First-principles data

When BaSr3Cd2Sb4 (Cm) is calculated with SevenNet-0 (machine-learned potential) (remark: doubtful: it relaxed to a cell whose proportions differ from the given one's by over 8%), the V/N is 36.4 Å³/atom.

We ran PET-OMat-S (machine-learned potential) on Al2CO (P-4m2) and found that its polycrystalline shear modulus in the Voigt-Reuss-Hill approximation is 102.3 GPa, its Young's modulus E in the Hill approximation is 250.0 GPa, its single-crystal elastic constant C11 is 338.9 GPa, its single-crystal elastic constant C12 is 57.55 GPa, its single-crystal elastic constant C13 is 111.0 GPa and its single-crystal elastic constant C33 is 164.9 GPa.

When BaMgAs2 (P-6m2) is calculated with SevenNet-0 (machine-learned potential), the formation energy from the elements is -0.83 eV atom⁻¹.

When Pt3In2S2 (R-3m) (on the lattice of Rh3In2S2) is calculated with PBEsol, the DOS near EF (about ±0.2 eV) is 0.413 states/eV per atom.